Simulation summary

Compound	Symmetry	Theory	Result
potassium iron arsenide (K<sub>3</sub>FeAs<sub>2</sub>)	Ibam	r2SCAN+rVV10	electron density-of-states effective mass 4.4 m₀; effective DOS N<sub>c</sub> (T = 300 K) 2.3e+20 cm^-3; splitting between the lowest CB and the next like-spin CB 0.00 eV; hole effective mass 1.4 m₀; m<sub>h</sub>* (DOS) 2.6 m₀; hole effective density of states (Nv) at room temperature 1e+20 cm^-3
WMoTe<sub>2</sub>Se<sub>2</sub>	P3m1	r2SCAN+rVV10	electron density-of-states effective mass 1.3 m₀; effective DOS N<sub>c</sub> (T = 300 K) 3.6e+19 cm^-3; energy of the next conduction band above the lowest one 0.23 eV; hole effective mass 0.89 m₀; m<sub>h</sub>* (DOS) 1.4 m₀; hole effective density of states (Nv) at room temperature 4.2e+19 cm^-3
Li2Ni3O6	P-1	r2SCAN+U	electron density-of-states effective mass 2.4 m₀; effective DOS N<sub>c</sub> (T = 300 K) 9.1e+19 cm^-3; splitting between the lowest CB and the next like-spin CB 0.10 eV; hole effective mass 2.4 m₀; m<sub>h</sub>* (DOS) 3.7 m₀; hole effective density of states (Nv) at room temperature 1.8e+20 cm^-3
barium strontium uranium nitride (Ba<sub>2</sub>SrU<sub>3</sub>N<sub>8</sub>)	R3m	r2SCAN	electron density-of-states effective mass 16 m₀; effective DOS N<sub>c</sub> (T = 300 K) 1.7e+21 cm^-3; energy of the next conduction band above the lowest one 0.01 eV; hole effective mass 1.9 m₀; m<sub>h</sub>* (DOS) 5.8 m₀; hole effective density of states (Nv) at room temperature 3.5e+20 cm^-3
KMg<sub>3</sub>Pd(AsO<sub>4</sub>)<sub>3</sub>	C2/c	r2SCAN	electron density-of-states effective mass 13 m₀; effective DOS N<sub>c</sub> (T = 300 K) 1.2e+21 cm^-3; energy of the next conduction band above the lowest one 0.00 eV; hole effective mass 1.8 m₀; m<sub>h</sub>* (DOS) 5.2 m₀; hole effective density of states (Nv) at room temperature 3e+20 cm^-3
rubidium manganese aluminum telluride (RbMnAlTe<sub>3</sub>)	Cmcm	r2SCAN+rVV10	electron density-of-states effective mass 0.61 m₀; effective DOS N<sub>c</sub> (T = 300 K) 1.2e+19 cm^-3; splitting between the lowest CB and the next like-spin CB 0.34 eV; hole effective mass 0.64 m₀; m<sub>h</sub>* (DOS) 2.1 m₀; hole effective density of states (Nv) at room temperature 7.8e+19 cm^-3
C<sub>10</sub>H<sub>9</sub>BrClNO<sub>2</sub>	P2<sub>1</sub>	r2SCAN+rVV10	electron density-of-states effective mass 4.6 m₀; effective DOS N<sub>c</sub> (T = 300 K) 2.5e+20 cm^-3; energy of the next conduction band above the lowest one 0.08 eV; hole effective mass 10 m₀; m<sub>h</sub>* (DOS) 7.4 m₀; hole effective density of states (Nv) at room temperature 5e+20 cm^-3
Tl2Pb2NpO6	C2/m	r2SCAN	electron density-of-states effective mass 0.66 m₀; effective DOS N<sub>c</sub> (T = 300 K) 1.3e+19 cm^-3; splitting between the lowest CB and the next like-spin CB 0.21 eV; energy separation to the opposite-spin conduction band minimum 0.14 eV; hole effective mass 39 m₀; m<sub>h</sub>* (DOS) 14 m₀
radium lanthanum palladium oxide (RaLa<sub>2</sub>PdO<sub>5</sub>)	P4/mbm	r2SCAN	electron density-of-states effective mass 22 m₀; effective DOS N<sub>c</sub> (T = 300 K) 2.6e+21 cm^-3; energy of the next conduction band above the lowest one 0.00 eV; hole effective mass 3.5 m₀; m<sub>h</sub>* (DOS) 6.4 m₀; hole effective density of states (Nv) at room temperature 4.1e+20 cm^-3
In2GaF5	I4mm	r2SCAN+rVV10	electron density-of-states effective mass 1.2 m₀; effective DOS N<sub>c</sub> (T = 300 K) 3.2e+19 cm^-3; energy of the next conduction band above the lowest one 1.21 eV; hole effective mass 1.5 m₀; m<sub>h</sub>* (DOS) 1.5 m₀; hole effective density of states (Nv) at room temperature 4.5e+19 cm^-3
Ba3AsN	C2/m	r2SCAN+rVV10	electron density-of-states effective mass 0.60 m₀; effective DOS N<sub>c</sub> (T = 300 K) 1.2e+19 cm^-3; energy of the next conduction band above the lowest one 0.02 eV; hole effective mass 0.40 m₀; m<sub>h</sub>* (DOS) 0.40 m₀; hole effective density of states (Nv) at room temperature 6.3e+18 cm^-3
C<sub>11</sub>H<sub>19</sub>ClNNbOSi	P-1	r2SCAN+rVV10	electron density-of-states effective mass 14 m₀; effective DOS N<sub>c</sub> (T = 300 K) 1.3e+21 cm^-3; energy of the next conduction band above the lowest one 0.00 eV; hole effective mass 8.3 m₀; m<sub>h</sub>* (DOS) 8.4 m₀; hole effective density of states (Nv) at room temperature 6.1e+20 cm^-3
C<sub>13</sub>H<sub>13</sub>N<sub>5</sub>O	P-1	r2SCAN+rVV10	electron density-of-states effective mass 5.2 m₀; effective DOS N<sub>c</sub> (T = 300 K) 3e+20 cm^-3; energy of the next conduction band above the lowest one 0.08 eV; hole effective mass 8.2 m₀; m<sub>h</sub>* (DOS) 8.5 m₀; hole effective density of states (Nv) at room temperature 6.2e+20 cm^-3
BaCdSbI	R-3m	r2SCAN+rVV10	electron density-of-states effective mass 0.34 m₀; effective DOS N<sub>c</sub> (T = 300 K) 4.9e+18 cm^-3; energy of the next conduction band above the lowest one 1.16 eV; hole effective mass 0.80 m₀; m<sub>h</sub>* (DOS) 1.8 m₀; hole effective density of states (Nv) at room temperature 5.9e+19 cm^-3
bismuth iron titanium oxide (Bi<sub>7</sub>Fe<sub>3</sub>Ti<sub>3</sub>O<sub>21</sub>)	Cm	r2SCAN+U	electron density-of-states effective mass 2.8 m₀; effective DOS N<sub>c</sub> (T = 300 K) 1.2e+20 cm^-3; splitting between the lowest CB and the next like-spin CB 0.05 eV; hole effective mass 1.1 m₀; m<sub>h</sub>* (DOS) 1.1 m₀; hole effective density of states (Nv) at room temperature 2.8e+19 cm^-3
calcium molybdenum fluoride (CaMoF<sub>5</sub>)	C2/c	r2SCAN+U	electron density-of-states effective mass 2.0 m₀; effective DOS N<sub>c</sub> (T = 300 K) 7.1e+19 cm^-3; splitting between the lowest CB and the next like-spin CB 0.74 eV; energy separation to the opposite-spin conduction band minimum 0.33 eV; hole effective mass 4.5 m₀; m<sub>h</sub>* (DOS) 4.9 m₀
NiPO4	Pna21	r2SCAN+U	electron density-of-states effective mass 13 m₀; effective DOS N<sub>c</sub> (T = 300 K) 1.1e+21 cm^-3; splitting between the lowest CB and the next like-spin CB 0.00 eV; hole effective mass 12 m₀; m<sub>h</sub>* (DOS) 8.5 m₀; hole effective density of states (Nv) at room temperature 6.2e+20 cm^-3
Cs2NaTl3Br6	C2/m	r2SCAN+rVV10	electron density-of-states effective mass 0.49 m₀; effective DOS N<sub>c</sub> (T = 300 K) 8.5e+18 cm^-3; energy of the next conduction band above the lowest one 1.00 eV; hole effective mass 2.7 m₀; m<sub>h</sub>* (DOS) 4.4 m₀; hole effective density of states (Nv) at room temperature 2.3e+20 cm^-3
Na<sub>2</sub>PdIBr<sub>6</sub>	P1	r2SCAN+rVV10	electron density-of-states effective mass 4.6 m₀; effective DOS N<sub>c</sub> (T = 300 K) 2.4e+20 cm^-3; splitting between the lowest CB and the next like-spin CB 0.17 eV; hole effective mass 2.2 m₀; m<sub>h</sub>* (DOS) 2.1 m₀; hole effective density of states (Nv) at room temperature 7.4e+19 cm^-3
rubidium potassium neptunium fluoride (RbKNpF<sub>6</sub>)	P-31c	r2SCAN	electron density-of-states effective mass 32 m₀; effective DOS N<sub>c</sub> (T = 300 K) 4.6e+21 cm^-3; splitting between the lowest CB and the next like-spin CB 0.00 eV; m<sub>h</sub>* (DOS) 35 m₀; hole effective density of states (Nv) at room temperature 5.1e+21 cm^-3; separation of the two highest valence bands in the VBM spin channel 0.00 eV
Ce<sub>2</sub>SbON	I-4m2	r2SCAN	electron density-of-states effective mass 26 m₀; effective DOS N<sub>c</sub> (T = 300 K) 3.4e+21 cm^-3; energy of the next conduction band above the lowest one 0.00 eV; hole effective mass 0.88 m₀; m<sub>h</sub>* (DOS) 2.5 m₀; hole effective density of states (Nv) at room temperature 9.6e+19 cm^-3
Sc(NH<sub>3</sub>)Cl<sub>3</sub>	P-1	r2SCAN+rVV10	electron density-of-states effective mass 7.5 m₀; effective DOS N<sub>c</sub> (T = 300 K) 5.1e+20 cm^-3; energy of the next conduction band above the lowest one 0.00 eV; hole effective mass 2.2 m₀; m<sub>h</sub>* (DOS) 3.8 m₀; hole effective density of states (Nv) at room temperature 1.9e+20 cm^-3
Li<sub>4</sub>GeSe<sub>4</sub>	Cmcm	r2SCAN	electron density-of-states effective mass 1.1 m₀; effective DOS N<sub>c</sub> (T = 300 K) 2.9e+19 cm^-3; energy of the next conduction band above the lowest one 0.82 eV; hole effective mass 1.3 m₀; m<sub>h</sub>* (DOS) 1.7 m₀; hole effective density of states (Nv) at room temperature 5.5e+19 cm^-3
CsPbCrF6	Imma	r2SCAN+U	electron density-of-states effective mass 11 m₀; effective DOS N<sub>c</sub> (T = 300 K) 8.8e+20 cm^-3; splitting between the lowest CB and the next like-spin CB 0.64 eV; hole effective mass 5.8 m₀; m<sub>h</sub>* (DOS) 4.0 m₀; hole effective density of states (Nv) at room temperature 2e+20 cm^-3
Cs3AcNp2Te6	C2/m	r2SCAN+rVV10	electron density-of-states effective mass 0.76 m₀; effective DOS N<sub>c</sub> (T = 300 K) 1.6e+19 cm^-3; splitting between the lowest CB and the next like-spin CB 0.16 eV; energy separation to the opposite-spin conduction band minimum 0.26 eV; hole effective mass 0.93 m₀; m<sub>h</sub>* (DOS) 0.71 m₀
Ba2FeAs2O6	C2/m	r2SCAN+U	electron density-of-states effective mass 2.2 m₀; effective DOS N<sub>c</sub> (T = 300 K) 8.1e+19 cm^-3; splitting between the lowest CB and the next like-spin CB 0.00 eV; energy separation to the opposite-spin conduction band minimum 0.02 eV; hole effective mass 15 m₀; m<sub>h</sub>* (DOS) 13 m₀
C<sub>16</sub>H<sub>18</sub>N<sub>2</sub>O<sub>9</sub>	P1	r2SCAN+rVV10	electron density-of-states effective mass 5.4 m₀; effective DOS N<sub>c</sub> (T = 300 K) 3.1e+20 cm^-3; energy of the next conduction band above the lowest one 0.31 eV; hole effective mass 4.5 m₀; m<sub>h</sub>* (DOS) 6.5 m₀; hole effective density of states (Nv) at room temperature 4.1e+20 cm^-3
Cs3InSb2	Ibam	r2SCAN+rVV10	electron density-of-states effective mass 0.21 m₀; effective DOS N<sub>c</sub> (T = 300 K) 2.4e+18 cm^-3; energy of the next conduction band above the lowest one 0.47 eV; hole effective mass 1.7 m₀; m<sub>h</sub>* (DOS) 2.6 m₀; hole effective density of states (Nv) at room temperature 1.1e+20 cm^-3
LiFeP2O7	P21	r2SCAN+U	electron density-of-states effective mass 32 m₀; effective DOS N<sub>c</sub> (T = 300 K) 4.6e+21 cm^-3; splitting between the lowest CB and the next like-spin CB 0.00 eV; hole effective mass 14 m₀; m<sub>h</sub>* (DOS) 17 m₀; hole effective density of states (Nv) at room temperature 1.7e+21 cm^-3
K<sub>2</sub>Al(CO<sub>3</sub>)(PO<sub>4</sub>)	P2<sub>1</sub>/m	r2SCAN	electron density-of-states effective mass 0.58 m₀; effective DOS N<sub>c</sub> (T = 300 K) 1.1e+19 cm^-3; energy of the next conduction band above the lowest one 1.14 eV; hole effective mass 18 m₀; m<sub>h</sub>* (DOS) 17 m₀; hole effective density of states (Nv) at room temperature 1.8e+21 cm^-3
sodium thallium plutonium selenide (NaTl<sub>3</sub>Pu<sub>2</sub>Se<sub>6</sub>)	C2/m	r2SCAN+rVV10	electron density-of-states effective mass 11 m₀; effective DOS N<sub>c</sub> (T = 300 K) 9.7e+20 cm^-3; splitting between the lowest CB and the next like-spin CB 0.05 eV; hole effective mass 1.6 m₀; m<sub>h</sub>* (DOS) 2.1 m₀; hole effective density of states (Nv) at room temperature 7.4e+19 cm^-3
NaV2O5	Pmn21	r2SCAN+U	electron density-of-states effective mass 20 m₀; effective DOS N<sub>c</sub> (T = 300 K) 2.3e+21 cm^-3; splitting between the lowest CB and the next like-spin CB 0.00 eV; hole effective mass 7.5 m₀; m<sub>h</sub>* (DOS) 11 m₀; hole effective density of states (Nv) at room temperature 9e+20 cm^-3